Simulation summary

At the r²SCAN with HSE06 band edges level, Tm vacancy in Tm2Ti2O7 in Fd-3m (remark: further charges may be stable) shows an unpaired electron count excluding 4f shells at charge +3 of 0.00, an unpaired electron count excluding 4f shells at charge +2 of 1 and an unpaired electron count excluding 4f shells at charge -3 of 0.00. At the r²SCAN with HSE06 band edges level, a dysprosium-for-indium substitution in Ga₃InO₆ in P-1, triclinic shows an unpaired electron count excluding 4f shells at charge +1 of 1 and an unpaired electron count excluding 4f shells at charge 0 of 0.00. According to r²SCAN with HSE06 band edges, a zirconium-for-holmium substitution in CsK₂HoP₂O₈ in P-3m1, trigonal has an unpaired electron count excluding 4f shells at charge +1 of 0.00, an unpaired electron count excluding 4f shells at charge 0 of 1 and an unpaired electron count excluding 4f shells at charge -1 of 2. At the r²SCAN with HSE06 band edges level, a bismuth antisite on the dysprosium site in Bi₂DyO₄I in P4/mmm, tetragonal (remark: further charges may be stable) shows an unpaired electron count excluding 4f shells at charge +2 of 0.00, an unpaired electron count excluding 4f shells at charge +1 of 1 and an unpaired electron count excluding 4f shells at charge 0 of 0.00. According to r²SCAN with HSE06 band edges, an erbium antisite on the copper site in SnCuEr₃S₇ in P6₃, hexagonal has an unpaired electron count excluding 4f shells at charge +2 of 0.00, an unpaired electron count excluding 4f shells at charge +1 of 1 and an unpaired electron count excluding 4f shells at charge 0 of 0.00. According to r²SCAN+rVV10 with HSE06 band edges, a promethium-for-bismuth substitution in smirnite (Bi₂O₅Te) (8d: 0.11, 0.09, 0.47) has an unpaired electron count excluding 4f shells at charge +3 of 1, an unpaired electron count excluding 4f shells at charge +2 of 0.00 and an unpaired electron count excluding 4f shells at charge 0 of 0.00. At the r²SCAN with HSE06 band edges level, Tm on Pd's site in Li2PdO2 in Immm (remark: further charges may be stable) shows an unpaired electron count excluding 4f shells at charge +1 of 0.00 and an unpaired electron count excluding 4f shells at charge 0 of 1. According to r²SCAN+rVV10 with HSE06 band edges, a potassium antisite on the neodymium site in NdKS₂ in R-3m, rhombohedral (remark: further charges may be stable) has an unpaired electron count excluding 4f shells at charge -1 of 1 and an unpaired electron count excluding 4f shells at charge -2 of 0.00.